DFT results

At the r²SCAN level, Mn11Si5 (space group Amm2) shows a calculated band gap of 0.0 eV.
According to r²SCAN, Cs3La8Ge7Se9 (space group Cm) has a ρ_calc of 5.16 g/cm3, a decomposition energy ΔE_d (compound minus competing phases) of 121 meV atom⁻¹, an E_coh of 4.59 eV atom⁻¹ and a Fermi-level density of states of 0.33 per eV per atom.
At the r²SCAN level, Co3AlB (space group Pm-3m) shows a formation energy of -0.1 eV atom⁻¹.
At the HSE06 level, TiGeSi (space group Fdd2) shows a calculated band gap of 0.0 eV.
At the r²SCAN level, LiZrTiTaC2S2 (space group R3m) shows a formation energy of -1.3 eV atom⁻¹.
According to r2SCAN+rVV10, Th3Ni3Sb4 (space group I-43d) has a shear modulus of 72 GPa and an elastic modulus (E) of 179 GPa.
According to r²SCAN, the (100) Cd6TiO8 surface (space group Fm-3m) has a specific surface energy of 0.7 J/m2.
According to r²SCAN, the (101) Lu2Si3O3N4 surface (space group P-421m) has an ionization potential of 4.9 eV.